We ran r²SCAN on Ca4InGe4 (C2/c) and found that its V/N is 24.5 Å^3/atom.